DFT results

formula; space group; system; functional; remark; result; measured
TiVTe₄; P2/m; two-dimensional (2D) nanosheet, thickness of 2 layers; r²SCAN+D3(BJ); doubtful; cleaving energy 0.46 J/m^2; -
YLuO₃ (112̄0) surface; P3m1; 7.3 Å thick film; DFT (r2SCAN); -; CBM depth below vacuum 1.44 eV; -
In3PAsSb; Cm; -; DFT (LDA); -; "modulus of rigidity (Hill average) 27.45 GPa; VRH Young's modulus 71.06 GPa; ν_H 0.294; calculated Vickers hardness (empirical relation) 4.145 GPa"; -
rocksalt hafnium carbide; -; Ge_C, 1 out of 16; DFT (r2SCAN); -; "length of lattice vector a 4.685 Å; average bond length at the dopant site (6 nearest neighbors) 2.486 Å; volume change per atom 3.317 %"; -
SrCaH₄; -; slab cut parallel to the (010) plane, ≈14-Å-thick layer with the outermost H substituted by Br, indices in the ordered crystal's lattice basis; SCAN; -; E_vac − E_VBM 6.10 eV; -
Ba₂NbTiO₆; P4/mmm; neutral V_O (next to 1 Nb and 1 Ti), pure-element reservoirs, 30-atom supercell; DFT (PBEsol); -; E_f 6.24 eV; -
AlB₂N₃; Cm; -; DFT (PBE); -; calculated band gap E_g 3.18 eV; -
In₃AlP₃Sb; R3m; neutral V_Al, supercell size: 32 atoms; DFT (PBEsol); doubtful: the moment doesn't fit the electron count, so bands are partly filled on this k-mesh; "total spin magnetic moment of the cell 1.226 μ_B; highest spin magnetic moment among all atomic sites 0.152 μ_B"; -
ZrTi3N4; Pm-3m; neutral Zr vacancy, 32-atom cell, from the pure elements; WC; doubtful: it includes the strain energy of another functional's geometry; E_f 3.98 eV; -
CoZnTe₂ (101̄0) surface; P3̄m1; 3.6 Å thick film; SevenNet-l3i5 (machine-learned potential); -; surface formation energy 0.40 J/m^2; -
MnAu₂ (001) surface; I4/mmm; 12.9 Å thick film; DFT (PBEsol); -; work function φ 4.91 eV; -
NaLiTaVO₆; R3; -; DFT (LDA); -; "density 5.803 g/cm^3; mean NN distance 1.879 Å; length of lattice vector a 5.153 Å; cell length c 13.36 Å; mean Li–neighbor distance (3 nearest neighbors) 2.077 Å; mean Na–neighbor distance (3 nearest neighbors) 2.237 Å"; -
Zr2PtSe2S4; -; sheet; DFT (r2SCAN); -; "mean NN distance 2.479 Å; geometric thickness (center to center of the outermost atoms) 3.116 Å; length of lattice vector a 6.275 Å; b-axis lattice constant 10.88 Å; mean Zr–neighbor distance (6 nearest neighbors) 2.610 Å; mean Pt–neighbor distance (6 nearest neighbors) 2.473 Å"; -
Zr3TiO8; I-42m; neutral Ti-on-Zr antisite (4-fold site), 24-atom cell; PBE+U; -; "calculated largest energy gap near the Fermi level 3.408 eV; calculated ε(lowest unoccupied) − ε(highest occupied) 3.408 eV"; -
zincblende SnGe (110) surface; -; 10.8 Å thick hydrogen-passivated film; DFT (PBEsol); -; surface formation energy with respect to the bulk and H₂ molecules 0.437 J/m^2; -
CsCl-type IrAl; -; neutral V_Ir, supercell size: 32 atoms; DFT (LDA); -; "mean radial displacement of the defect's first coordination shell (positive outward) -0.121 Å; largest displacement of a host atom 0.121 Å"; -
Ge₂PBr; Pmn2₁; -; DFT (LDA); -; average electron effective mass 0.37 mₑ; -
IrNiSi₂ (110) surface; Pmc2₁; 8.7 Å thick film; PW91; -; calculated band gap E_g 0.00 eV; -
Cd2SSe; P4/mmm; I substituting for S, 1 in 8; DFT (PBEsol); -; "length of lattice vector a 3.940 Å; cell length c 5.567 Å; average bond length at the dopant site (6 nearest neighbors) 2.998 Å; volume change per atom 2.957 %"; -
AlGaN₂; R3̄m; neutral V_Ga, supercell size: 28 atoms; DFT (LDA); doubtful: the moment doesn't fit the electron count, so bands are partly filled on this k-mesh; "calculated largest energy gap near the Fermi level 2.413 eV; calculated ε(lowest unoccupied) − ε(highest occupied) 0.000 eV"; -
C16 Al₂Cu; -; -; AM05; -; density of states N(E) averaged over approximately E_F ± 0.4 eV 0.341 states/eV per atom; -
gallium arsenide; -; -; GFN1-xTB (tight binding); -; "modulus of rigidity (Hill average) 26.15 GPa; VRH Young's modulus 67.92 GPa; c11 82.70 GPa; c12 43.02 GPa; c44 31.45 GPa; ν_H 0.299"; shear modulus = 48.8 GPa (zincblende, isotropic polycrystal average), Young's modulus = 117 GPa, C11 = 118.8 GPa (zinc blende), C12 = 53.8 GPa (zinc blende, 300 K), C44 = 59.6 GPa (zincblende), Poisson's ratio = 0.24
alpha-PbO2-type germania (100) surface; -; 6.5 Å thick film; DFT (PBEsol); -; surface formation energy 1.63 J/m^2; -
LaPdRuSn₂ (100) surface; I4̄m2; 6.7 Å thick film; PET-MAD-S 1.6 (machine-learned potential); -; surface formation energy 1.19 J/m^2; -
ZnH₂O₂; -; neutral V_O in a sheet, supercell size: 35 atoms; DFT (PBE); -; "calculated largest energy gap near the Fermi level 2.368 eV; calculated ε(lowest unoccupied) − ε(highest occupied) 2.368 eV"; -
PdTeSe (112̄0) surface; P3m1; 5.9 Å thick film; DFT (PBE); doubtful; density of states N(E) averaged over approximately E_F ± 0.2 eV 0.293 states/eV per atom; -
NiPt (112̄0) surface; R3̄m; 5.4 Å thick film; revPBE; -; work function φ 4.51 eV; -
LiZn; P4/mmm; neutral Zn vacancy, 32-atom cell, Zn-rich; PET-OMAD-S (machine-learned potential); -; E_f 0.58 eV; -
niobium oxide diiodide; C2; Ta_Nb, Ta doping level: 25%; r²SCAN+D3(BJ); -; "length of lattice vector a 15.45 Å; b-axis lattice constant 3.876 Å; cell length c 7.518 Å; average bond length at the dopant site (2 nearest neighbors) 1.937 Å; volume change per atom -0.520 %"; -
In₂AlP₂As (010) surface; Cm; 6.2 Å thick film; DFT (PBEsol); -; CBM depth below vacuum 4.78 eV; -
HgZnSeTe; R3m; -; PET-MAD-S 1.6 (machine-learned potential); without LO-TO splitting; highest optical phonon frequency at Γ 207 cm^-1; -
MoAl₅ (101̄0) surface; P6₃22; 12.7 Å thick film; DFT (PBEsol); -; density of states N(E) averaged over approximately E_F ± 0.2 eV 0.374 states/eV per atom; -